Computed values

formula & symmetry & case & method & remark & surface energy [J/m²] \\
\hline
lithium calcium phosphide LiCaP & No. 62 & (102) surface & r2SCAN meta-GGA & - & 0.9 \\
CsBrF$_4$ (110) surface & No. 71 & - & r2SCAN+rVV10 & - & 0.3 \\
Zr6Co16Ge7 & Fm-3m & (111) surface & r2SCAN meta-GGA & - & 2.0 \\
ScNbNi2Pb2 & R3m & (0001) surface, no spin & r2SCAN meta-GGA & may be polar & 1.5 \\
Ti2TaC2 & C2/c & (131) surface & r2SCAN meta-GGA & - & 2.1 \\
ZrSeS2 & P21/m & (001) surface & r2SCAN+rVV10 & - & 0.2 \\
intermetallic PdGa$_2$ (311) surface & No. 225 & - & r2SCAN meta-GGA & - & 0.9 \\
Sr2CuZn2P3 & P63/mmc & (0001) surface & r2SCAN meta-GGA & - & 0.6 \\
gallium aluminum nitride GaAl$_7$N$_8$ & No. 8 & (021) surface & r2SCAN meta-GGA & - & 2.4 \\
intermetallic BaAgZn (0001) surface & No. 187 & - & r2SCAN meta-GGA & - & 0.6 \\
magnesium cadmium oxide MgCdO$_2$ & No. 33 & (210) surface & r2SCAN meta-GGA & - & 1.2 \\
RbPO$_2$F$_2$ (001) surface & No. 62 & - & DFT (PBEsol) & - & 0.1 \\
NaCuO2 & C2/m & (10-1) surface & r2SCAN+U & - & 0.3 \\
intermetallic Y$_{12}$Ni$_6$In (310) surface & No. 204 & - & r2SCAN meta-GGA & - & 1.2 \\
intermetallic TiTa$_6$Mo$_5$ (132) surface & No. 65 & - & r2SCAN+rVV10 & - & 3.0 \\
Tm$_4$B$_3$C$_4$ (-111) surface & No. 2 & - & r2SCAN meta-GGA & - & 1.3 \\
Cd$_4$TeS$_3$ (110) surface & No. 121 & - & r2SCAN+rVV10 & - & 0.5 \\
In3PTe3 & Pmn21 & (100) surface & r2SCAN+rVV10 & - & 0.5 \\
magnesium scandium telluride MgSc$_2$Te$_4$ & No. 227 & (100) surface & r2SCAN meta-GGA & - & 0.5 \\
HgAl2S4 & I-4 & (101) surface & r2SCAN+rVV10 & may be polar & 0.7 \\
Sr2NiMoO6 & I4/m & (112) surface & r2SCAN meta-GGA & - & 1.2 \\
MnIr2 & Cm & (20-1) surface & r2SCAN+rVV10 & - & 2.6 \\
intermetallic Y$_2$InSn$_3$ (001) surface & No. 38 & - & r2SCAN meta-GGA & - & 0.8 \\
Cu$_2$AgSbSe$_4$ (110) surface & No. 121 & - & r2SCAN meta-GGA & - & 0.3 \\